DFT results

TiCrCN (R3m, no. 160), +1% equibiaxial strain in (0001) by DFT (PBEsol) (remark: not the ground state) → strain normal to the (0001) plane -0.687 %
PbCaF₄ (R-3m, no. 166), -1% equibiaxial strain in (0001) by DFT (PBEsol) → strain normal to the (0001) plane 1.079 %
wurtzite AlAs (P63mc), -3% biaxial strain in the (0001) plane by DFT (PBEsol) → strain normal to the (0001) plane 1.572 %
Pb₂SeTe (R-3m, no. 166), +2% equibiaxial strain in (0001) by DFT (PBEsol) → strain normal to the (0001) plane -2.227 %
AlZnScO₄ (R3m, no. 160), -1% equibiaxial strain in (0001) by DFT (PBEsol) → strain normal to the (0001) plane 0.860 %
MoTiGe₂ (P-6m2, no. 187), +0.8% equibiaxial strain in (0001) by DFT (r2SCAN) → strain normal to the (0001) plane -0.908 %
MoSeS (P-6m2), +0.75% biaxial strain in the (0001) plane by PBE+D3(BJ) → strain normal to the (0001) plane -0.272 %
RuMo (P-6m2, no. 187), -3.6% equibiaxial strain in (0001) by DFT (PBEsol) → strain normal to the (0001) plane 2.173 %